## ordered Mg0.5Zn4.5Cu (I4_1/amd)
r2SCAN results
cell volume per atom: 14.7 Å³ per atom

## As1 K1 O5 Sn1 (Pna2_1)
r2SCAN results
net magnetization: 0.00 μB per atom

## (100)-oriented La1 N1 O2 Ti1 surface (I2_12_12_1)
r2SCAN results
surface energy σ: 1.44 J m-2

## Mg2Ga2Ti2O9 (Cc), no spin
r2SCAN+U results
crystal density: 4.73 g cm⁻³